{"compound": "ZrTiTa4Mo6", "space_group": "C2/m", "method": "DFT-LDA", "density of states within about 0.4 eV of the Fermi level [states/eV per atom]": 1.036}